Hf [P6/mmm], (0001) surface, 13.1 Å slab / DFT-LDA / mean NN distance 2.838 Å / geometric slab thickness excluding atomic radii 11.76 Å / smallest interatomic separation 2.806 Å
Mg2SnSiN4 [I-4], (100) surface, 4.7 Å film / GGA-PBEsol / mean NN distance 1.898 Å / geometric slab thickness excluding atomic radii 2.528 Å / smallest interatomic separation 1.748 Å